First-principles data

According to hybrid DFT (HSE06), tetragonal IrCoGa2(1 1 0) surface (#123) (4.2 Å film) has an average DOS within approximately ±0.2 eV of the Fermi level of 0.349 states/eV per atom, a spin polarization near the Fermi level of -16.84 % and a largest on-site spin moment of 1.781 Bohr magnetons.
According to optPBE-vdW, a N-for-O substitution (N_O) in tetragonal Ni3O4 (#141) (1 in 16) (remark: doubtful: the run may have ended in a false, metastable or unconverged electronic or spin state) has an average DOS within approximately ±0.4 eV of the Fermi level of 0.613 states/eV per atom, a total magnetic moment per cell of 0.016 Bohr magnetons and a largest on-site spin moment of 0.149 Bohr magnetons.
Experimentally, undoped SrTiO3 (Pm-3m) has a band gap of 3.2 eV (298 K). At the TPSS level, a Lu-for-Sr substitution (Lu_Sr) in cubic perovskite strontium titanium oxide (1 in 8) shows a calculated width of the largest electronic gap close to EF of 2.101 eV and a calculated energy gap between occupied and unoccupied states of 0.000 eV.
At the DFT-PBEsol level, a Cu-for-Mo substitution (Cu_Mo) (site 1 of 2) in trigonal MoN (molybdenum mononitride) (#159) (1 in 16) shows a cell parameter a of 5.686 Å, a cell length c of 5.601 Å, a mean distance between the dopant and its 6 nearest neighbours of 2.190 Å and an atomic volume change ΔΩ/Ω0 of -0.284 %.
At the hybrid DFT (HSE06) level, an Au-for-Rh substitution (Au_Rh) in tetragonal Y2IrRh (#123) (1 in 8) shows a ΔE_sub of 0.48 eV.
According to DFT-PBEsol, orthorhombic Fe5Co6Si (#71) (remark: without LO-TO splitting) has an ω_max(Γ) of 342 cm^-1.
According to DFT-PBEsol, rhombohedral Co3Cu2Al2(11-20) surface (#160) (6.5 Å film) has a surface energy of 1.74 J/m^2.
According to hybrid DFT (HSE06), a (001) film of Zr3Au2Zn4 (about 14 Å thick ({10-11} on the underlying hexagonal axes), with Hg for the outermost Zn) has an electron work function of 4.37 eV.
According to DFT (r2SCAN), the (10-10) surface of Au3Cu2Zn3 (P-62m) (12.1 Å film) has a mean distance to the closest neighbouring atom of 2.562 Å, a height difference between the highest and lowest nuclei in the film of 10.16 Å and a min. internuclear distance of 2.490 Å.
According to DFT (r2SCAN), IrPTe (P21/c) has a min. internuclear distance of 2.360 Å.
At the DFT-PBEsol level, CaMg2V2O8 (R3m) shows a mean atomic volume of 11.8 A^3/atom.
According to DFT-PBEsol, As substituting for Si in RbAu3Si (R3) (1 in 7) has a ΔE_sub of 0.26 eV.
According to DFT-PBEsol, monoclinic La6Co2N (#12) has a lowest zone-centre optic mode frequency (negative when imaginary) of 38.62 cm^-1.
According to DFT (r2SCAN), hexagonal NbNi2 (#194) has an average DOS within approximately ±0.4 eV of the Fermi level of 1.276 states/eV per atom.
At the MACE-MPA-0 (machine-learned potential) level, rhombohedral ordered CdSi0.5Ge0.5O3 (#146) shows a formation energy per atom of -1.85 eV per atom.
At the HSEsol level, orthorhombic HfNb2B4(1 0 0) surface (#71) (7.9 Å film) shows an average DOS within approximately ±0.2 eV of the Fermi level of 0.215 states/eV per atom.
According to hybrid DFT (HSE06), trigonal HfTi2SiC4(11-20) surface (#156) (8.4 Å film) has a calculated direct band gap of 1.457 eV.
According to DFT (r2SCAN), the (11-20) surface of In4P2AsSb (P3m1) (4.3 Å film) has an ionization potential (IP) of 5.56 eV.
At the hybrid DFT (HSE06) level, a neutral Te-on-Zn antisite defect (Te_Zn) (next to 1 S and 3 Te) in orthorhombic ordered ZnS0.125Se0.125Te0.75 (#25) (32-atom cell) shows a calculated width of the largest electronic gap close to EF of 1.034 eV and a calculated energy gap between occupied and unoccupied states of 0.174 eV.
According to hybrid DFT (HSE06), the (100) surface of CaSn2Te3 (Immm) (11.2 Å film) has an ionization potential (IP) of 4.31 eV.
According to hybrid DFT (HSE06), tetragonal NbNiSi2(1 0 0) surface (#129) (5.3 Å film) (remark: doubtful: it includes the strain energy of another functional's geometry) has a surface energy of 2.60 J/m^2.
According to DFT (r2SCAN), orthorhombic Rb2PdP2(1 0 0) surface (#63) (13.0 Å film) has an electron affinity of 1.64 eV.
At the DFT (r2SCAN) level, the (010) surface of Cu2HgSiSeTe3 (Cm) (8.5 Å film) shows a mean distance to the closest neighbouring atom of 2.452 Å, a height difference between the highest and lowest nuclei in the film of 8.580 Å and a min. internuclear distance of 2.271 Å.
According to AM05, a Cl-for-O substitution (Cl_O) (site 1 of 2) in orthorhombic Ca2VO3 (#71) (1 in 24) (remark: doubtful: it includes the strain energy of another functional's geometry) has a ΔE_sub of 4.76 eV.
According to DFT-PBEsol, orthorhombic InAuZrTe3(0 1 0) surface (#63) (14.9 Å film) has a surface energy of 0.15 J/m^2.
According to DFT (r2SCAN), a neutral Mg vacancy in MgPd5Zn2 (I4/mmm) (32-atom cell) has an average outward breathing displacement of the defect's nearest neighbours of -0.021 Å and a largest displacement of a host atom of 0.058 Å.
According to optPBE-vdW, an Y-for-Mo substitution (Y_Mo) in alpha-molybdenum diboride (#191) (1 in 8) has an average DOS within approximately ±0.4 eV of the Fermi level of 0.466 states/eV per atom.
According to DFT (r2SCAN), a Te-for-Sb substitution (Te_Sb) (site 1 of 4) in monoclinic Al6NAsSb4 (#5) (12.5% Te) has a cell parameter a of 5.777 Å, a b lattice parameter of 17.22 Å, a cell length c of 5.805 Å, a mean distance between the dopant and its 4 nearest neighbours of 2.698 Å and an atomic volume change ΔΩ/Ω0 of 0.429 %.
According to DFT (LDA), a neutral vacancy on the Mg sublattice (V_Mg) (next to 1 S and 3 Te) in rhombohedral Mg2Zn5STe6 (#160) (42-atom cell, from the pure elements) (remark: doubtful: it includes the strain energy of another functional's geometry) has a formation energy E_f of 3.58 eV.
At the DFT (LDA) level, the (110) surface of TiV2Mo (Fm-3m) (4.3 Å film) (remark: doubtful: it includes the strain energy of another functional's geometry) shows a surface energy of 2.66 J/m^2.
At the hybrid DFT (HSE06) level, a neutral vacancy on the O sublattice (V_O) in rhombohedral SrB2PbO6 (#148) (40-atom cell, from the pure elements) (remark: doubtful: it includes the strain energy of another functional's geometry) shows a formation energy E_f of 3.18 eV.
At the DFT-PBEsol level, a neutral vacancy on the Al sublattice (V_Al) in hexagonal Hf6RuAl2 (#189) (27-atom cell, from the pure elements) shows a formation energy E_f of 3.03 eV.